Relaxed structures from a DFT study of a single Al adatom at an A step (with a square microfacet) of Mg(0001)

They can include metastable forms and reference structures, such as a clean host or a free molecule. Learned potentials proposed many of the starting structures, and made any amorphous part.

A clean slab (Mg108), relaxed in r2SCAN+rVV10 with the first 54 atoms held:
108
Lattice="9.5304 0 0 0 22.6019 0 0 0 26.3" pbc="T T F"
Mg 0 11.204 2
Mg 3.177 11.204 2
Mg 6.354 11.204 2
Mg 1.588 0.796 2.209
Mg 4.765 0.796 2.209
Mg 7.942 0.796 2.209
Mg 1.588 13.883 2.626
Mg 4.765 13.883 2.626
Mg 7.942 13.883 2.626
Mg 0 3.475 2.834
Mg 3.177 3.475 2.834
Mg 6.354 3.475 2.834
Mg 0 16.562 3.252
Mg 3.177 16.562 3.252
Mg 6.354 16.562 3.252
Mg 1.588 6.154 3.46
Mg 4.765 6.154 3.46
Mg 7.942 6.154 3.46
Mg 1.588 19.241 3.877
Mg 4.765 19.241 3.877
Mg 7.942 19.241 3.877
Mg 0 8.833 4.086
Mg 3.177 8.833 4.086
Mg 6.354 8.833 4.086
Mg 0 21.92 4.503
Mg 3.177 21.92 4.503
Mg 6.354 21.92 4.503
Mg 1.588 11.512 4.712
Mg 4.765 11.512 4.712
Mg 7.942 11.512 4.712
Mg 1.588 1.998 5.129
Mg 4.765 1.998 5.129
Mg 7.942 1.998 5.129
Mg 0 14.192 5.337
Mg 3.177 14.192 5.337
Mg 6.354 14.192 5.337
Mg 0 4.677 5.754
Mg 3.177 4.677 5.754
Mg 6.354 4.677 5.754
Mg 1.588 16.871 5.963
Mg 4.765 16.871 5.963
Mg 7.942 16.871 5.963
Mg 1.588 7.356 6.38
Mg 4.765 7.356 6.38
Mg 7.942 7.356 6.38
Mg 0 19.55 6.589
Mg 3.177 19.55 6.589
Mg 6.354 19.55 6.589
Mg 0 10.035 7.006
Mg 3.177 10.035 7.006
Mg 6.354 10.035 7.006
Mg 1.588 22.229 7.215
Mg 4.765 22.229 7.215
Mg 7.942 22.229 7.215
Mg 1.588 12.727 7.662
Mg 4.765 12.727 7.662
Mg 7.942 12.727 7.662
Mg 0 2.329 7.859
Mg 3.177 2.329 7.859
Mg 6.354 2.329 7.859
Mg 0 15.41 8.312
Mg 3.177 15.41 8.312
Mg 6.354 15.41 8.312
Mg 1.588 4.985 8.518
Mg 4.765 4.985 8.518
Mg 7.942 4.985 8.518
Mg 1.588 18.091 8.912
Mg 4.765 18.091 8.912
Mg 7.942 18.091 8.912
Mg 0 7.665 9.101
Mg 3.177 7.665 9.101
Mg 6.354 7.665 9.101
Mg 0 20.78 9.546
Mg 3.177 20.78 9.546
Mg 6.354 20.78 9.546
Mg 1.588 10.346 9.718
Mg 4.765 10.346 9.718
Mg 7.942 10.346 9.718
Mg 1.588 0.864 10.137
Mg 4.765 0.864 10.137
Mg 7.942 0.864 10.137
Mg 0 13.049 10.419
Mg 3.177 13.049 10.419
Mg 6.354 13.049 10.419
Mg 0 3.525 10.891
Mg 3.177 3.525 10.891
Mg 6.354 3.525 10.891
Mg 1.588 15.697 11.075
Mg 4.765 15.697 11.075
Mg 7.942 15.697 11.075
Mg 1.588 6.216 11.452
Mg 4.765 6.216 11.452
Mg 7.942 6.216 11.452
Mg 0 18.338 11.651
Mg 3.177 18.338 11.651
Mg 6.354 18.338 11.651
Mg 0 8.872 12.064
Mg 3.177 8.872 12.064
Mg 6.354 8.872 12.064
Mg 1.588 20.966 12.28
Mg 4.765 20.966 12.28
Mg 7.942 20.966 12.28
Mg 1.588 11.502 12.615
Mg 4.765 11.502 12.615
Mg 7.942 11.502 12.615
Mg 0 0.963 12.781
Mg 3.177 0.963 12.781
Mg 6.354 0.963 12.781

A clean slab (Mg108), relaxed in PBEsol with the first 54 atoms held:
108
Lattice="9.5286 0 0 0 22.5976 0 0 0 26.295" pbc="T T F"
Mg 0 11.202 2
Mg 3.176 11.202 2
Mg 6.352 11.202 2
Mg 1.588 0.796 2.208
Mg 4.764 0.796 2.208
Mg 7.941 0.796 2.208
Mg 1.588 13.881 2.625
Mg 4.764 13.881 2.625
Mg 7.941 13.881 2.625
Mg 0 3.475 2.834
Mg 3.176 3.475 2.834
Mg 6.352 3.475 2.834
Mg 0 16.559 3.251
Mg 3.176 16.559 3.251
Mg 6.352 16.559 3.251
Mg 1.588 6.153 3.459
Mg 4.764 6.153 3.459
Mg 7.941 6.153 3.459
Mg 1.588 19.238 3.876
Mg 4.764 19.238 3.876
Mg 7.941 19.238 3.876
Mg 0 8.832 4.085
Mg 3.176 8.832 4.085
Mg 6.352 8.832 4.085
Mg 0 21.916 4.502
Mg 3.176 21.916 4.502
Mg 6.352 21.916 4.502
Mg 1.588 11.51 4.711
Mg 4.764 11.51 4.711
Mg 7.941 11.51 4.711
Mg 1.588 1.997 5.128
Mg 4.764 1.997 5.128
Mg 7.941 1.997 5.128
Mg 0 14.189 5.336
Mg 3.176 14.189 5.336
Mg 6.352 14.189 5.336
Mg 0 4.676 5.753
Mg 3.176 4.676 5.753
Mg 6.352 4.676 5.753
Mg 1.588 16.868 5.962
Mg 4.764 16.868 5.962
Mg 7.941 16.868 5.962
Mg 1.588 7.354 6.379
Mg 4.764 7.354 6.379
Mg 7.941 7.354 6.379
Mg 0 19.546 6.587
Mg 3.176 19.546 6.587
Mg 6.352 19.546 6.587
Mg 0 10.033 7.005
Mg 3.176 10.033 7.005
Mg 6.352 10.033 7.005
Mg 1.588 22.225 7.213
Mg 4.764 22.225 7.213
Mg 7.941 22.225 7.213
Mg 1.588 12.726 7.665
Mg 4.764 12.726 7.665
Mg 7.941 12.726 7.665
Mg 0 2.328 7.86
Mg 3.176 2.328 7.86
Mg 6.352 2.328 7.86
Mg 0 15.406 8.314
Mg 3.176 15.406 8.314
Mg 6.352 15.406 8.314
Mg 1.588 4.982 8.522
Mg 4.764 4.982 8.522
Mg 7.941 4.982 8.522
Mg 1.588 18.086 8.915
Mg 4.764 18.086 8.915
Mg 7.941 18.086 8.915
Mg 0 7.665 9.102
Mg 3.176 7.665 9.102
Mg 6.352 7.665 9.102
Mg 0 20.774 9.542
Mg 3.176 20.774 9.542
Mg 6.352 20.774 9.542
Mg 1.588 10.345 9.718
Mg 4.764 10.345 9.718
Mg 7.941 10.345 9.718
Mg 1.588 0.862 10.138
Mg 4.764 0.862 10.138
Mg 7.941 0.862 10.138
Mg 0 13.05 10.428
Mg 3.176 13.05 10.428
Mg 6.352 13.05 10.428
Mg 0 3.524 10.906
Mg 3.176 3.524 10.906
Mg 6.352 3.524 10.906
Mg 1.588 15.692 11.086
Mg 4.764 15.692 11.086
Mg 7.941 15.692 11.086
Mg 1.588 6.213 11.456
Mg 4.764 6.213 11.456
Mg 7.941 6.213 11.456
Mg 0 18.341 11.653
Mg 3.176 18.341 11.653
Mg 6.352 18.341 11.653
Mg 0 8.873 12.062
Mg 3.176 8.873 12.062
Mg 6.352 8.873 12.062
Mg 1.588 20.974 12.277
Mg 4.764 20.974 12.277
Mg 7.941 20.974 12.277
Mg 1.588 11.506 12.624
Mg 4.764 11.506 12.624
Mg 7.941 11.506 12.624
Mg 0 0.985 12.792
Mg 3.176 0.985 12.792
Mg 6.352 0.985 12.792

A clean slab (Mg108), relaxed in RPBE with the first 54 atoms held:
108
Lattice="9.6903 0 0 0 22.9811 0 0 0 26.7413" pbc="T T F"
Mg 0 11.392 2.034
Mg 3.23 11.392 2.034
Mg 6.46 11.392 2.034
Mg 1.615 0.81 2.246
Mg 4.845 0.81 2.246
Mg 8.075 0.81 2.246
Mg 1.615 14.116 2.67
Mg 4.845 14.116 2.67
Mg 8.075 14.116 2.67
Mg 0 3.534 2.882
Mg 3.23 3.534 2.882
Mg 6.46 3.534 2.882
Mg 0 16.84 3.306
Mg 3.23 16.84 3.306
Mg 6.46 16.84 3.306
Mg 1.615 6.258 3.518
Mg 4.845 6.258 3.518
Mg 8.075 6.258 3.518
Mg 1.615 19.564 3.942
Mg 4.845 19.564 3.942
Mg 8.075 19.564 3.942
Mg 0 8.982 4.154
Mg 3.23 8.982 4.154
Mg 6.46 8.982 4.154
Mg 0 22.288 4.579
Mg 3.23 22.288 4.579
Mg 6.46 22.288 4.579
Mg 1.615 11.706 4.791
Mg 4.845 11.706 4.791
Mg 8.075 11.706 4.791
Mg 1.615 2.031 5.215
Mg 4.845 2.031 5.215
Mg 8.075 2.031 5.215
Mg 0 14.43 5.427
Mg 3.23 14.43 5.427
Mg 6.46 14.43 5.427
Mg 0 4.755 5.851
Mg 3.23 4.755 5.851
Mg 6.46 4.755 5.851
Mg 1.615 17.154 6.063
Mg 4.845 17.154 6.063
Mg 8.075 17.154 6.063
Mg 1.615 7.479 6.487
Mg 4.845 7.479 6.487
Mg 8.075 7.479 6.487
Mg 0 19.878 6.699
Mg 3.23 19.878 6.699
Mg 6.46 19.878 6.699
Mg 0 10.203 7.124
Mg 3.23 10.203 7.124
Mg 6.46 10.203 7.124
Mg 1.615 22.602 7.336
Mg 4.845 22.602 7.336
Mg 8.075 22.602 7.336
Mg 1.615 12.942 7.805
Mg 4.845 12.942 7.805
Mg 8.075 12.942 7.805
Mg 0 2.366 7.995
Mg 3.23 2.366 7.995
Mg 6.46 2.366 7.995
Mg 0 15.666 8.456
Mg 3.23 15.666 8.456
Mg 6.46 15.666 8.456
Mg 1.615 5.064 8.668
Mg 4.845 5.064 8.668
Mg 8.075 5.064 8.668
Mg 1.615 18.395 9.066
Mg 4.845 18.395 9.066
Mg 8.075 18.395 9.066
Mg 0 7.792 9.255
Mg 3.23 7.792 9.255
Mg 6.46 7.792 9.255
Mg 0 21.128 9.706
Mg 3.23 21.128 9.706
Mg 6.46 21.128 9.706
Mg 1.615 10.518 9.886
Mg 4.845 10.518 9.886
Mg 8.075 10.518 9.886
Mg 1.615 0.877 10.315
Mg 4.845 0.877 10.315
Mg 8.075 0.877 10.315
Mg 0 13.272 10.631
Mg 3.23 13.272 10.631
Mg 6.46 13.272 10.631
Mg 0 3.58 11.1
Mg 3.23 3.58 11.1
Mg 6.46 3.58 11.1
Mg 1.615 15.967 11.27
Mg 4.845 15.967 11.27
Mg 8.075 15.967 11.27
Mg 1.615 6.312 11.651
Mg 4.845 6.312 11.651
Mg 8.075 6.312 11.651
Mg 0 18.65 11.857
Mg 3.23 18.65 11.857
Mg 6.46 18.65 11.857
Mg 0 9.007 12.269
Mg 3.23 9.007 12.269
Mg 6.46 9.007 12.269
Mg 1.615 21.32 12.491
Mg 4.845 21.32 12.491
Mg 8.075 21.32 12.491
Mg 1.615 11.673 12.854
Mg 4.845 11.673 12.854
Mg 8.075 11.673 12.854
Mg 0 0.985 13.018
Mg 3.23 0.985 13.018
Mg 6.46 0.985 13.018
